At the DFT-r2SCAN level, TlBa2Cu2CmO7 [Pmm2] shows an electron band mass of 1.00 m0.

According to DFT-r2SCAN, CuGa2O10Se3 [Pmna] has an electron band mass of 17.00 m0.

According to r2SCAN+rVV10, AgSrSeBr [R-3m] has an electron band mass of 0.34 m0.

According to r2SCAN+rVV10, SrNaPS4 [P21/m] has an electron band mass of 0.82 m0.

At the DFT-r2SCAN level, Sc2CuNaSe4 [Cmcm] shows an electron band mass of 0.90 m0.

At the r2SCAN+U level, V4Ga2O9 [C2/c] shows an electron band mass of 5.60 m0.

At the DFT-r2SCAN level, CsGaSe2O8 [C2/m] shows an electron band mass of 0.59 m0.

At the r2SCAN+rVV10 level, Ba2InTiSe5 [Cmc21] shows an electron band mass of 5.80 m0.

According to DFT-r2SCAN, Li2K2SeS [P4mm] has an electron band mass of 0.35 m0.

According to r2SCAN+rVV10, Rb3PrSm2Te6 [C2/m] has an electron band mass of 0.49 m0.

According to DFT-r2SCAN, RaNaPO4 [P3m1] has an electron band mass of 0.45 m0.

At the r2SCAN+rVV10 level, Ba2Sr2Sb3 [C2/m] shows an electron band mass of 0.76 m0.

According to r2SCAN+U, CrLiF4 [I41md] has an electron band mass of 9.40 m0.

According to r2SCAN+rVV10, C10H17Br2N3 [P21] has an electron band mass of 11.00 m0.

According to r2SCAN+rVV10, HI3O8 [P21/c] has an electron band mass of 0.64 m0.

At the DFT-r2SCAN level, MgCd2S3 [Cmc21] shows an electron band mass of 0.23 m0.

According to r2SCAN+rVV10, Np3ScRb4S8 [R-3m] has an electron band mass of 0.56 m0.

At the DFT-r2SCAN level, Na2Al2Si3O10·3H2O [Cc] shows an electron band mass of 0.51 m0.

At the DFT-r2SCAN level, ZrMnSe3 [C2/m] shows an electron band mass of 0.59 m0.

At the DFT-r2SCAN level, NpAlNaO5 [C2/c] shows an electron band mass of 4.40 m0.

According to r2SCAN+rVV10, C16H17NO6 [P-1] has an electron band mass of 46.00 m0.

At the r2SCAN+rVV10 level, TiAg2K2Te4 [C222] shows an electron band mass of 0.96 m0.

At the r2SCAN+rVV10 level, PbCs2Br2Cl4 [I4/mmm] shows an electron band mass of 0.40 m0.

According to r2SCAN+rVV10, CdBrCl [P3m1] has an electron band mass of 0.34 m0.

At the DFT-r2SCAN level, In3NaS5 [Pbam] shows an electron band mass of 0.23 m0.

At the DFT-r2SCAN level, Cs2HBO2 [Cmc21] shows an electron band mass of 1.50 m0.

At the DFT-r2SCAN level, Ti3Ni4Bi4 [I-42m] shows an electron band mass of 1.10 m0.

At the r2SCAN+rVV10 level, U3CaK4S12 [Im-3m] shows an electron band mass of 4.10 m0.

At the DFT-r2SCAN level, Lu(CH3ON)2(HCO2)3 [C2] shows an electron band mass of 9.60 m0.

At the r2SCAN+rVV10 level, Cs6HF5 [C2/m] shows an electron band mass of 0.65 m0.

According to r2SCAN+U, KCrSnO4 [Pm] has an electron band mass of 0.51 m0.

At the DFT-r2SCAN level, PbTlLiO4 [Imma] shows an electron band mass of 0.33 m0.